optB88-vdW//r²SCAN+rVV10 predicts that the reaction Co(C5H5)* + H2 → CoH* + CpH on Cu2O(100) with 5.6 bridging OH per nm² (a model of copper's native oxide), carrying the product of O-H* + CoCp2 → O-Co(C5H5)* + CpH (1.43 nm² cell) (remark: not checked against measurements; its electronic state is in doubt; the precursor's own reaction is doubtful) has an E(separated products) − E(separated reactants) of 1.69 eV and a desorption energy of the gaseous by-product of 1.89 eV. r²SCAN+rVV10 predicts that the reaction O-H* + Hf(NMe2)4 → O-Hf(NMe2)3* + HNMe2 (Hf(NMe2)4 = tetrakis(dimethylamido)hafnium) at a full inhibitor layer of FC6H4NH2 (bound by FC6H4NH2 + OH* → C6H5NF* + H2O; 3.3 per nm²) on a-HfO₂ (6.7 OH/nm²) (1.19 nm² cell) (remark: not checked against measurements; a surface atom is drawn up, over an unknown barrier; one patch of a glass that a learned potential made; the inhibitors move aside, over an unknown barrier) has a reaction energy before product desorption, relative to the separated reactants of -0.57 eV and an E(separated products) − E(separated reactants) of -0.43 eV. r²SCAN+rVV10 gives the reaction Ru(PhEt)(Et-chd) → Ru(PhEt)* + Et-chd (Ru(PhEt)(Et-chd) = (1-ethyl-1,4-cyclohexadiene)(ethylbenzene)ruthenium) on a-SiO₂ substrate with 4.1 Si-CH₃ sites per square nanometre (1.45 nm² cell) (remark: not checked against measurements; may include the release of crowding strain; one patch of a glass that a learned potential made; the slab may have a lower form) an E(separated products) − E(separated reactants) of 2.41 eV. rev-vdW-DF2//r²SCAN+rVV10 gives the reaction HfCp2Me2 → HfC11H13* + CH3* (HfCp2Me2 = bis(cyclopentadienyl)dimethylhafnium) at a full inhibitor layer of acetic acid (bound by AcOH → C2H3O2* + ½ H2; 6.7 per nm²), less one molecule per cell, on clean (111) surface of copper (1.48 nm² cell) (remark: not checked against measurements; the inhibitors move aside, over an unknown barrier) a reaction energy before product desorption, relative to the separated reactants of -0.43 eV. rev-vdW-DF2//r²SCAN+rVV10 gives the reaction O-H* + MoO2Cl2 → O-MoO2Cl* + HCl at a full inhibitor layer of octylphosphonic acid (bound by OctPO3H2 → OctPO3H2*; 4.5 per nm²), less one molecule per cell, on a-Al₂O₃ (7.2 OH/nm²) (1.11 nm² cell) (remark: not checked against measurements; one patch of a glass that a learned potential made; the reference layer relaxed to a lower form; the slab has a lower form) an E(separated products) − E(separated reactants) of 0.46 eV. rev-vdW-DF2//r²SCAN+rVV10 gives the reaction Si(OH)(OtBu)3 → Si(OH)(OtBu)2* + OtBu* (Si(OH)(OtBu)3 = tris(tert-butoxy)(hydroxy)silane) at a full inhibitor layer of aniline (bound by aniline → C6H6N* + ½ H2; 2.7 per nm²), less one molecule per cell, on clean (110) surface of tungsten (1.48 nm² cell) (remark: not checked against measurements) a reaction energy before product desorption, relative to the separated reactants of 0.47 eV. optB88-vdW//r²SCAN+rVV10 predicts that the reaction Zr(NMe2)4 → Zr(NMe2)3* + NMe2* (Zr(NMe2)4 = tetrakis(dimethylamido)zirconium) at a full inhibitor layer of aniline (bound by aniline + OH* → C6H6N* + H2O; 2.3 per nm²), less one molecule per cell, on hydroxylated monoclinic ZrO₂(1̄11) with 4.5 bridging OH nm⁻² (1.33 nm² cell) (remark: not checked against measurements; other bonds change too) has a reaction energy before product desorption, relative to the separated reactants of -2.70 eV. optB88-vdW//r²SCAN+rVV10 predicts that the reaction C5H9O2* + H2 → tBuCOOH + H* at a full inhibitor layer of pivalic acid (bound by tBuCOOH → C5H9O2* + ½ H2; 3.9 per nm²) on bare TiN(100) (1.78 nm² cell) (remark: r2SCAN+rVV10 missed its lab check on layers' densities and losses; the reference surface relaxed to a lower form) has a reaction energy before product desorption, relative to the separated reactants of 1.69 eV, an E(separated products) − E(separated reactants) of 2.30 eV and a desorption energy of the gaseous by-product of 0.60 eV. ωB97M-V//r²SCAN+rVV10 gives the reaction B2H6 → B2H5* + H* (opening one of the surface's Si-Ge bonds) on Si0.5Ge0.5(100)-(2×1), with one H on each dimer atom (1.22 nm² cell) (remark: not checked against measurements; one random arrangement of the alloy) a reaction energy before product desorption, relative to the separated reactants of -0.07 eV. r²SCAN+rVV10 gives the reaction Hf(OiPr)4 → Hf(OiPr)3* + OiPr* (Hf(OiPr)4 = tetraisopropoxohafnium) on bare Pt(111) (1.67 nm² cell) (remark: not checked against measurements; its electronic state is in doubt) a reaction energy before product desorption, relative to the separated reactants of -2.25 eV. r²SCAN+rVV10 predicts that the reaction Si-H* + Hf(MeCp)2Me(OMe) → Si-Hf(MeCp)2Me* + MeOH (Hf(MeCp)2Me(OMe) = methoxo(methyl)bis(methylcyclopentadienyl)hafnium) on Si(110) slab with one H adsorbed on each Si atom of the top layer (1.25 nm² cell) (remark: not checked against measurements) has a reaction energy before product desorption, relative to the separated reactants of 1.42 eV, an E(separated products) − E(separated reactants) of 1.82 eV, a ΔE_rxn (separated reactants → separated products, surface annealed) of 1.39 eV and a desorption energy of the gaseous by-product of 0.40 eV. rev-vdW-DF2//r²SCAN+rVV10 gives the reaction Ru(tmm)(CO)3 → Ru(tmm)(CO)2* + CO* (Ru(tmm)(CO)3 = tricarbonyl(trimethylenemethane)ruthenium) at a full inhibitor layer of butylamine (bound by BuNH2 → C4H10N* + ½ H2; 2.5 per nm²) on clean (0001) surface of ruthenium (1.57 nm² cell) (remark: not checked against measurements; the inhibitors move aside, over an unknown barrier) a reaction energy before product desorption, relative to the separated reactants of -2.91 eV. RPBE//r²SCAN+rVV10 gives the reaction SiMe2(NMe2)2 → SiMe2(NMe2)* + NMe2* (SiMe2(NMe2)2 = bis(dimethylamino)dimethylsilane) on bare cubic TaN(100), distorted (1.54 nm² cell) (remark: not checked against measurements; a structure isn't fully relaxed; its electronic state is in doubt; the ideal slab's distortion is peculiar to this cell) a reaction energy before product desorption, relative to the separated reactants of 0.33 eV. r²SCAN+rVV10 predicts that the reaction C6H9* + H2O → hexyne + OH* at a full inhibitor layer of 3-hexyne (bound by hexyne → C6H9* + ½ H2; 3.4 per nm²) on clean (0001) surface of cobalt (1.47 nm² cell) (remark: this method missed its lab check on layers' densities and losses) has a reaction energy before product desorption, relative to the separated reactants of -0.63 eV, an E(separated products) − E(separated reactants) of 0.73 eV and a desorption energy of the gaseous by-product of 1.36 eV. rev-vdW-DF2//r²SCAN+rVV10 gives the reaction [C4H9S]* + AlCl3 → Cl* + [C4H9S]AlCl2 at a full inhibitor layer of butanethiol (bound by BuSH → C4H9S* + ½ H2; 5.9 per nm²) on bare Mo(110) (1.54 nm² cell) (remark: not checked against measurements) an E(separated products) − E(separated reactants) of 1.75 eV. HSE06-D3(BJ)//r²SCAN+rVV10 predicts that the reaction N-H* + Ru(tmm)(CO)3 → N-Ru(CO)3(tmm·H)* (Ru(tmm)(CO)3 = tricarbonyl(trimethylenemethane)ruthenium) at a full inhibitor layer of 1,2-ethanedithiol (bound by ethanedithiol + NH2* → C2H5S2* + NH3; 3.4 per nm²), less one molecule per cell, on a-Si₃N₄ with 4.3 NH₂/nm² and 4.3 NH/nm² (1.16 nm² cell) (remark: not checked against measurements; its edge-sharing tetrahedra may be unusually reactive; one patch of a glass that a learned potential made; the reference layer relaxed to a lower form; the slab has a lower form) has a reaction energy before product desorption, relative to the separated reactants of 0.29 eV. optB88-vdW//r²SCAN+rVV10 gives the reaction O-H* + Ru(EtCp)2 → O-Ru(EtCp)* + EtCpH (Ru(EtCp)2 = bis(ethylcyclopentadienyl)ruthenium) at a full inhibitor layer of butanethiol (bound by BuSH + OH* → C4H9S* + H2O; 4.1 per nm²), less one molecule per cell, on a-MoO₃ with 4.1 OH/nm² (Mo native oxide model) (1.46 nm² cell) (remark: not checked against measurements; one patch of a glass that a learned potential made; other bonds change too) an E(separated products) − E(separated reactants) of -0.09 eV.